Computed values

Formula  Symmetry  Method  Formation energy [eV per atom]
CoAuGe2  Pmn2_1, orthorhombic  PBE  0.01